First-principles data

Within transition-state theory on rev-vdW-DF2//r2SCAN+rVV10 (no better than guessing on published processes), the initial uptake of tricarbonyl(1,3-cyclohexadiene)ruthenium after the inhibitor (dimethylamino)trimethylsilane (100 Pa; a layer with a one-molecule gap in each cell wherever it stays, which leaves SiOCH with none) on bare Cu(111) versus methylated amorphous SiO2 (a model of SiOCH), with 2.8 Si-CH3 and 1.4 OH per nm² (precursor at 10 Pa) (remark: this method missed its lab check on sticking probabilities; first steps on ideal surfaces, not a film's selectivity; one patch of a glass that a learned potential made; the limits are for a further step that takes 1 s or no time; the slab may have a lower form; this approach missed its lab check on selectivity) is found to have a lower limit of the common logarithm of the Cu(111)-to-SiOCH uptake-rate ratio at 150 °C of 12.0, a lower limit of the common logarithm of the Cu(111)-to-SiOCH uptake-rate ratio at 250 °C of 7.8, a lower limit of the common logarithm of the Cu(111)-to-SiOCH uptake-rate ratio at 350 °C of 4.9, an upper end of the range of log10(rate on Cu(111) / rate on SiOCH) for uptake at 150 °C of 17.6, an upper end of the range of log10(rate on Cu(111) / rate on SiOCH) for uptake at 250 °C of 15.2 and an upper end of the range of log10(rate on Cu(111) / rate on SiOCH) for uptake at 350 °C of 13.3.